titanium orthosilicate (TiSiO4) in I-4, tetragonal | PBEsol (remark: doubtful) | mean distance from the Ti site to its 4 nearest neighbours 1.797 Å